amorphous InGaZnO4, O atom (bonded to 2 In and 2 Zn; 2.86 Å from the defect) at interstitial H (charge -1; as H on metal; nearest metals Zn at 1.8 Å, Ga at 1.8 Å, In at 2.1 Å, In at 2.7 Å and Zn at 3.1 Å) by HSE06 on r2SCAN geometries (remark: such values missed their lab check; a learned potential made the glass; usually not the lowest form at this charge) -> electric quadrupole coupling constant C_Q of the O-17 nucleus -3.65 MHz